Computed values

LMBJ run on rhombohedral Li2MgCdN2 [#160], fixed Li2MgZnN2 cell finished: calculated VBM–CBM gap = 2.02 eV
DFT (PBEsol) run on trigonal Ta2WTi2C5 [#156], fixed Ta2WMo2C5 cell finished: DOS within ~0.2 eV of E_F = 0.596 states/eV per atom
PET-MAD-S 1.6 (machine-learned potential) run on orthorhombic Zr2V2SnGe [#74] finished: S-wave velocity of the polycrystalline material = 2.517 km/s, elastic Debye temperature θ_D = 318.6 K
AM05 run on tetragonal TiW2 [#139] finished: DOS within ~0.2 eV of E_F = 0.944 states/eV per atom, average band velocity magnitude at E_F = 4.424 10⁵ m/s, ΔE (vs. P-3m1 phase) = 18.47 meV/atom